Simulation summary

CaZnO2 in P3m1, Cl substituting for O (site 6 of 6), 16.7% Cl
functional: GGA-PBEsol
a-axis lattice constant: 3.578 angstrom
c lattice constant: 17.68 angstrom
mean dopant–neighbour distance over the 4 closest atoms: 2.559 angstrom
relative change in mean atomic volume: 13.54 %

monoclinic AlGaIn3As5 in Cm, no. 8, neutral point defect Va_{As} (next to 1 Al and 3 In), 30-site supercell, all Δμ = 0 relative to the elemental phases
functional: PBE+D3(BJ)
remark: doubtful: it includes the strain energy of another functional's geometry
E_f: 2.20 eV

CuPt-ordered Ga2AsSb(11-20), 8.3 Å slab
functional: GGA-PBE
remark: doubtful: it includes the strain energy of another functional's geometry
surface formation energy: 0.44 J m⁻²

4H-Ag in P63/mmc, In substituting for Ag (site 1 of 2), 1 in 36
functional: PET-OMat-S (machine-learned potential)
substitution energy: -0.40 eV

BiSb3Se6, neutral Se vacancy (site 4 of 6) in a sheet, 20-atom cell, from the pure elements
functional: GGA-PBE
remark: doubtful: it includes the strain energy of another functional's geometry
E_f: 1.68 eV

monoclinic Zn4MgO5 in Cm, no. 8, neutral point defect H_{i}, 30-site supercell, all Δμ = 0 relative to the elemental phases
functional: GGA-PBEsol
E_f: 1.19 eV

hexagonal HCdOCl(11-20) in P63mc, no. 186, 5.5 Å slab
functional: GGA-PBEsol
ionization potential: 7.42 eV

hexagonal InCsO2(11-20) in P63/mmc, no. 194, 3.4 Å slab
functional: GGA-PBEsol
ionization potential: 4.39 eV

monoclinic Bi4SSeTe4 in C2/m, no. 12, two-dimensional structure, thickness of 2 layers
functional: LDA
electron affinity (EA): 4.63 eV

monoclinic Sb4S3Te3 in Cm, no. 8, two-dimensional structure, thickness of 2 layers
functional: r2SCAN+D3(BJ)
remark: doubtful
electron affinity (EA): 4.16 eV

cubic CdNa2Si(110) in F-43m, no. 216, 9.9 Å slab
functional: r²SCAN
surface formation energy: 0.44 J m⁻²

L10 PtFe(101), 8.7 Å slab
functional: GGA-PBE
N(E) within ~0.2 eV of E_F: 0.876 states/eV per atom
spin polarization near E_F: -55.66 %
maximum site-projected spin moment: 3.066 Bohr magnetons